formula & case & functional & remark & thermodynamic threshold energy at 0 K [eV] \\
\hline
gas-phase ion-pair formation e⁻ + Ni(dmae)2 → Ni(dmae)⁻ + dmae⁺ (rearranged) + e⁻ & dmae: 2-dimethylaminoethoxo & ωB97M-V//ωB97X-D3(BJ) & not checked against measurements; a ground state's spin is unsure & 8.90 \\
gas-phase ion-pair formation e⁻ + Pd(OH)(dmap) → Pd(dmap)⁺ + OH⁻ + e⁻ & dmap: 1-dimethylamino-2-propoxo & PBE0-D3(BJ)//ωB97X-D3(BJ) & not checked against measurements & 7.97 \\
gas-phase ion-pair formation e⁻ + As(OH)(OiPr)2 → As(OH)(OiPr)⁻ + OiPr⁺ (rearranged) + e⁻ & - & ωB97M-V//ωB97X-D3(BJ) & not checked against measurements & 8.10 \\
the gas-phase dissociative ionization e⁻ + SbH2(OtBu) → SbH2⁺ + OtBu + 2 e⁻ & - & PBE0-D3(BJ)//ωB97X-D3(BJ) & not checked against measurements & 11.32 \\
gas-phase ion-pair formation e⁻ + GeH3(OtBu) → GeH2(OtBu)⁺ + H⁻ + e⁻ & - & CCSD(T)//ωB97X-D3(BJ) & not checked against measurements & 9.75 \\
gas-phase dissociative electron attachment e⁻ + Mo(CO)4(py) → Mo(CO)3(py)⁻ + CO & py: pyridine & r2SCAN-D4//ωB97X-D3(BJ) & not checked against measurements & 0.12 \\
gas-phase dissociative ionization e⁻ + ScCl2(NMe2) → ScCl(NMe2)⁺ + Cl + 2 e⁻ & - & ωB97M-V//ωB97X-D3(BJ) & not checked against measurements & 11.40 \\
gas-phase electron–WI$_{6}$ collision process yielding the WI$_{5}$⁺ fragment ion, a neutral I atom and 2 free electrons & - & CCSD(T)//ωB97X-D3(BJ) & not checked against measurements; some of this molecule's thresholds have a large triples correction; a ground state's spin is unsure; the neutral has a lower form & 8.32 \\
the gas-phase dissociative electron attachment e⁻ + NbO(OH)(OiPr)2 → NbO(OiPr)2 + OH⁻ & - & PBE0-D3(BJ)//ωB97X-D3(BJ) & not checked against measurements & 3.43 \\
gas-phase ion-pair formation e⁻ + CoF(iPr-amd) → Co(iPr-amd)⁺ + F⁻ + e⁻ & iPr-amd: N,N'-diisopropylacetamidinato & r2SCAN-D4//ωB97X-D3(BJ) & not checked against measurements & 8.10 \\
gas-phase electron-impact dissociative ionization of WCl$_{5}$·THF to neutral WCl$_{5}$ + THF⁺, with 2 electrons outgoing & thf: tetrahydrofuran & B2GP-PLYP-D3(BJ)//ωB97X-D3(BJ) & not checked against measurements & 10.51 \\
the gas-phase dissociative ionization e⁻ + Pd(NH2)(hfac) → Pd(NH2) + hfac⁺ (rearranged) + 2 e⁻ & hfac: hexafluoroacetylacetonato & ωB97M-V//ωB97X-D3(BJ) & not checked against measurements & 13.02 \\
gas-phase dissociative electron attachment e⁻ + PGMEA → CH3OCH2CH(CH3)OCO + CH3⁻ & parent molecule: 1-methoxy-2-propyl acetate & CCSD(T)//ωB97X-D3(BJ) & not checked against measurements & 3.94 \\
gas-phase ion-pair formation e⁻ + SiCl2(OSiMe3) → SiCl2⁻ + OSiMe3⁺ (rearranged) + e⁻ & - & CCSD(T)//ωB97X-D3(BJ) & not checked against measurements & 8.79 \\
the gas-phase dissociative ionization e⁻ + MgCp(OSiMe3) → MgCp⁺ + OSiMe3 + 2 e⁻ & - & r2SCAN-D4//ωB97X-D3(BJ) & not checked against measurements & 11.39 \\
gas-phase dissociative ionization e⁻ + ScCl3(OMe2) → ScCl3⁺ + Me2O + 2 e⁻ & - & CCSD(T)//ωB97X-D3(BJ) & not checked against measurements & 12.72 \\
gas-phase dissociative electron attachment e⁻ + AsH(OiPr)2 → AsH(OiPr) + OiPr⁻ & - & CCSD(T)//ωB97X-D3(BJ) & not checked against measurements & 1.45 \\
the gas-phase ion-pair formation e⁻ + Cr(CO)5(N2) → Cr(CO)4(N2)⁻ + CO⁺ + e⁻ & - & ωB97M-V//ωB97X-D3(BJ) & not checked against measurements & 14.11 \\
gas-phase dissociative ionization e⁻ + Hf(NMe2)(OH)3 → Hf(OH)3 + NMe2⁺ (rearranged) + 2 e⁻ & - & CCSD(T)//ωB97X-D3(BJ) & not checked against measurements & 9.72 \\
gas-phase dissociative ionization e⁻ + InF3(NHMe2) → InF2(NHMe2) + F⁺ + 2 e⁻ & - & CCSD(T)//ωB97X-D3(BJ) & not checked against measurements & 22.24 \\
gas-phase dissociative ionization e⁻ + GeH3(NEt2) → GeH3 + NEt2⁺ (rearranged) + 2 e⁻ & - & CCSD(T)//ωB97X-D3(BJ) & not checked against measurements & 8.15 \\
gas-phase dissociative ionization e⁻ + Mo(vtms)(CO)5 → Mo(vtms)(CO)4 + CO⁺ + 2 e⁻ & vtms: vinyltrimethylsilane & PBE0-D3(BJ)//ωB97X-D3(BJ) & not checked against measurements; a structure keeps a stray imaginary mode & 15.30 \\
the gas-phase dissociative electron attachment e⁻ + AsMe2(NEt2) → AsMe2⁻ + NEt2 & - & PBE0-D3(BJ)//ωB97X-D3(BJ) & not checked against measurements & 1.68 \\
gas-phase ion-pair formation e⁻ + CrCp(NH2) → Cr(NH2)⁺ + Cp⁻ + e⁻ & - & B2GP-PLYP-D3(BJ)//ωB97X-D3(BJ) & not checked against measurements; spin-contaminated & 8.65 \\
the gas-phase ion-pair formation e⁻ + Zn(SiCl3)Cl → Zn(SiCl3)⁺ + Cl⁻ + e⁻ & - & CCSD(T)//ωB97X-D3(BJ) & not checked against measurements & 8.27 \\
gas-phase dissociative electron attachment e⁻ + Zr(MeCp)(OMe) → Zr(MeCp) + OCH3⁻ & - & CCSD(T)//ωB97X-D3(BJ) & not checked against measurements; a ground state's spin is unsure & 3.85 \\
gas-phase ion-pair formation e⁻ + Ta(CH2SiMe3)Cl4 → Ta(CH2SiMe3)Cl3⁺ + Cl⁻ + e⁻ & - & ωB97M-V//ωB97X-D3(BJ) & not checked against measurements & 6.75 \\
production of NiPr$_{2}$⁻ plus GaCl$_{2}$ by dissociative attachment of a free electron to vapor-phase GaCl$_{2}$(NiPr$_{2}$) & - & B2GP-PLYP-D3(BJ)//ωB97X-D3(BJ) & not checked against measurements & 2.53 \\
gas-phase dissociative ionization e⁻ + Ru(CO)4(py) → Ru(CO)3(py)⁺ + CO + 2 e⁻ & py: pyridine & ωB97M-V//ωB97X-D3(BJ) & not checked against measurements; far from the other functionals & 7.26 \\
gas-phase dissociative electron attachment e⁻ + MoO2(NH2)(iPr-amd) → MoO(NH2)(iPr-amd) + O⁻ & iPr-amd: N,N'-diisopropylacetamidinato & ωB97M-V//ωB97X-D3(BJ) & not checked against measurements; far from the other functionals & 3.98 \\
gas-phase dissociative electron attachment e⁻ + Y(NH2)(OiPr)2 → Y(OiPr)2⁻ + NH2 & - & PBE0-D3(BJ)//ωB97X-D3(BJ) & not checked against measurements & 3.14 \\
gas-phase dissociative electron attachment e⁻ + SeH(OSiMe3) → Se(OSiMe3)⁻ + H & - & r2SCAN-D4//ωB97X-D3(BJ) & not checked against measurements & 0.95 \\